Calculations on the reaction O-[C5H13O2Si]* + Mo(NtBu)2(NMe2)2 → O-Mo(NtBu)2(NMe2)* + [C5H13O2Si]NMe2 (Mo(NtBu)2(NMe2)2 = bis(tert-butylimido)bis(dimethylamido)molybdenum) at a full inhibitor layer of trimethoxy(propyl)silane (bound by Si(nPr)(OMe)3 + H* → SiC5H13O2* + CH4O; 2.8 per nm²), less one molecule per cell, on amorphous SiO2 with 4.1 OH per nm² (1.45 nm² cell) with r2SCAN+rVV10 (remark: an unconfirmed saddle; one patch of a glass that a learned potential made; the slab has a lower form) yield a length of the reacting Si–N bond in the transition-state structure of 1.86 angstrom, a length of the reacting Mo–O bond in the transition-state structure of 2.49 angstrom, a length of the reacting Si–O bond in the transition-state structure of 2.20 angstrom and a length of the reacting Mo–N bond in the transition-state structure of 2.21 angstrom.